Calculated properties

We ran LAK on r²SCAN geometries on an In atom (with a share of the trapped electrons; neighbours O at 2.09, 2.15, 2.34 and 2.37 Å; nearest metal Zn at 3.14 Å; 1.75 Å from the defect) at an O vacancy (charge 0; the missing O was bonded to 2 In and 1 Zn; nearest metals In at 1.7 Å, In at 1.9 Å, Zn at 2.1 Å, In at 3.4 Å and In at 3.5 Å) in amorphous InGaZnO_x (In/Ga/Zn molar ratio 10/1/1) (remark: such values missed their lab check, which had only other elements; a learned potential made the glass; it may ionize in a larger cell) and found that its quadrupole coupling C_Q of ¹¹⁵In is 219 MHz and its field-gradient asymmetry η is 0.60.
When the reaction Cu(hfac)2(g) + 2 [AlI3]2(g) + 4 H2(g) → CuAl2(s) + 2 Al(hfac)I2(g) + 8 HI(g) (hfac: hexafluoroacetylacetonate) is calculated with rev-vdW-DF2 (remark: this method missed its lab check, putting depositions too far uphill), the electronic reaction energy is 4.04 eV, the reaction free energy with each gas at 1 bar (200 °C) is 1.62 eV, the reaction free energy with each gas at 1 bar (300 °C) is 1.18 eV and the reaction free energy with each gas at 1 bar (400 °C) is 0.74 eV.
When a surface O atom (bonded to 2 Hf, and to Mo of the adsorbate; 0.5 Å below the adsorbate-free surface's top heavy atom) beside intact adsorbed MoOCl4 on hydroxylated monoclinic HfO2(-111), with 2.3 terminal OH and 2.3 bridging OH per nm² (coverage 0.76 per nm²) is calculated with r²SCAN ΔSCF on r²SCAN+rVV10 geometries (remark: its lab check passed, but had no case like this; partly dissociated, with a bond stretched by over 18%; a bond of the surface opens), the core-level O 1s binding energy (from the vacuum level of the adsorbate-free surface, calibrated to one measured line) is 536.21 eV, the core-level O 1s binding-energy shift (relative to the substrate's own line) is 1.00 eV, the initial-state part of the O 1s shift (relative to the substrate's own line) is 1.45 eV and the final-state (screening) part of the O 1s shift (relative to the substrate's own line) is -0.45 eV.
When carbon incorporated on the nitrogen sublattice in h-BN (at the measured lattice, charge 0, spin 1/2, about D3h symmetry) is calculated with r²SCAN on HSE06 geometries, the net spin on all the B atoms is 0.13 electrons, the net spin on all the C atoms is 0.60 electrons and the net spin on all the N atoms is 0.28 electrons.
When the reaction CH3S* → CH3* + S* at a full inhibitor layer of methanethiol (bound by MeSH → CH3S* + ½ H2; 6.3 per nm²) on bare Ru(0001) (1.57 nm² cell) is calculated with transition-state theory on optB88-vdW//r²SCAN+rVV10 (remark: r2SCAN+rVV10 missed its lab check on layers' densities and losses; the product can fall back, so it assumes a further step that takes 1 s; the products may lie far above their lowest places), the log10 of the net rate per site in s⁻¹, ignoring competing reactions (150 °C) is -0.5, the log10 of the net rate per site in s⁻¹, ignoring competing reactions (250 °C) is -0.4, the log10 of the net rate per site in s⁻¹, ignoring competing reactions (350 °C) is -0.3 and the log10 of the net rate per site in s⁻¹, ignoring competing reactions (450 °C) is -0.3.
When polar orthorhombic (Pca21) Hf0.5Zr0.5O2 with La on 6.25% of the cation sites and compensating vacancies on 1.56% of the O sites ((111) film at +3% biaxial strain, one quasi-random Hf15Zr15La2O63 cell, single domain, axis 1 the long one and 3 along the polarization as counted from fluorite) is calculated with r²SCAN+rVV10 (remark: not checked against measurements), the piezoelectric constant e33 is -2.29 C/m², the piezoelectric constant e31 is -6.11 C/m², the piezoelectric constant e32 is -4.80 C/m², the piezoelectric constant e15 is -0.51 C/m² and the piezoelectric constant e24 is 0.72 C/m².
We ran r²SCAN on an In atom (bonded to 5 O; to 6 O without the defect; 3.75 Å from the defect) at an O vacancy holding two H (charge 0; as two H on metals; the missing O was bonded to 3 In and 1 Ga; nearest metals Ga at 1.8 Å, In at 2.3 Å, In at 2.7 Å, In at 2.7 Å and In at 3.4 Å) in amorphous InGaZnO_x (In/Ga/Zn molar ratio 3/1/1) (remark: such values missed their lab check, which had only other elements; a learned potential made the glass) and found that its quadrupole coupling C_Q of ¹¹⁵In is 209 MHz and its field-gradient asymmetry η is 0.82.
We ran r²SCAN on r²SCAN+rVV10 geometries on a Pt atom (bonded to 3 C, and to 2 Al and 2 Ru of the surface) of intact adsorbed Pt(MeCp)Me3 on RuAl(110) (clean surface) (θ = 1.00 nm⁻²) (remark: partly dissociated, with a bond stretched by over 18%; at best metastable, as a reacted form is lower) and found that its Bader charge of Pt (ground state) is -0.31 e, its Bader charge of Pt (with the core hole, counting its charge) is -0.22 e and its adsorbate's gain of Bader electrons with the core hole (which overstates the charge transfer) is 0.80.
We ran HSE06-D3//r²SCAN+rVV10 on O* on clean Ge(100) (asymmetric-dimer p(2×2) phase) (θ = 0.78 nm⁻²) (remark: the same calculation in r2SCAN+rVV10 missed its lab check; a bond of the surface opens) and found that its adsorption energy (negative if bound) is -5.08 eV and its adsorption energy (against half a free O2 molecule) is -2.36 eV.
When a Ga atom (bonded to 5 O at 1.87 to 2.12 Å) in amorphous In-Ga oxide (In:Ga = 3:1) (defect-free, quenched sample 1) is calculated with r²SCAN (remark: such values missed their lab check; a learned potential made the glass), the quadrupole coupling C_Q of ⁷¹Ga is -14.2 MHz and the field-gradient asymmetry η is 0.58.
When the reaction Si2* → 2 Si* on Si-terminated C54-TiSi2(111) is calculated with optB88-vdW//rev-vdW-DF2 (remark: the same calculation in rev-vdW-DF2 missed its lab check; the saddle has no imaginary mode on a rigid slab; the surface itself rearranges), the activation barrier from the adsorbed reactant is 0.59 eV.
We ran optB88-vdW//rev-vdW-DF2 on epsilon-Ti$_2$N (remark: not checked against measurements) and found that its harmonic free energy of formation at 200 °C (from solid Ti and N2 gas at 1 bar) is -1.262 eV/atom, its harmonic free energy of formation at 300 °C (from solid Ti and N2 gas at 1 bar) is -1.226 eV/atom and its harmonic free energy of formation at 400 °C (from solid Ti and N2 gas at 1 bar) is -1.190 eV/atom.